Task: estimate the mBJ result for Ba2GaSnAs [P2_1/m].
Answer: calculated energy gap 0.23 eV

Q: What does HSE06 give for Ti6Co5Ir [Immm]?
A: The net spin moment is 0.45 μB/atom.

Task: estimate the TASK result for InPS [C2/m].
Answer: hole effective mass (harmonic mean over directions) 1.327 m_0

Task: estimate the PET-OMat-S (machine-learned potential) result for tetragonal molybdenum digermanide ((100) plane strained biaxially by +1.2%).
Answer: ΔE vs. the undeformed cell 4.032 meV/atom and mean in-plane stress (negative in compression) 3.455 GPa

Q: What does WC give for ScSe4 [P4/mcc]?
A: The heat of formation is -0.80 eV/atom.

Q: What does SevenNet-l3i5+D3(BJ) (machine-learned potential) give for CsGdSeS [P2/m]?
A: The V/N is 30.8 Å3/atom.

Q: What does SOGGA give for SrCr2NiF8 [Cmmm]?
A: The density of electronic states g(E) within roughly 0.4 eV on either side of the Fermi level is 0.459 states/eV per atom, the degree of spin polarisation around EF is 8.48 % and the maximum spin magnetic moment on a single atom is 3.398 μ_B.

Task: estimate the SCAN result for Ga5AlP2As4 [Pmm2].
Answer: V/N 22.0 Å3/atom

Q: What does PET-OMat-S (machine-learned potential) give for CaHfN2 [P4/nmm] (remark: without LO-TO splitting)?
A: The highest-frequency Γ mode without LO–TO splitting is 731 1/cm.

Task: estimate the SCAN result for Al6Si5 [R-3c] (under 5 GPa pressure).
Answer: average electron effective mass 0.23 m_0

Q: What does r2SCAN give for YSiGe [P6_3/mmc]?
A: The density of electronic states g(E) within roughly 0.4 eV on either side of the Fermi level is 0.507 states/eV per atom and the relative energy vs. P6/mmm ordering is 6.114 meV/atom.

Task: estimate the SevenNet-l3i5 (machine-learned potential) result for K2Li2RhO4 [C2/m] (remark: without LO-TO splitting).
Answer: highest-frequency Γ mode without LO–TO splitting 660 1/cm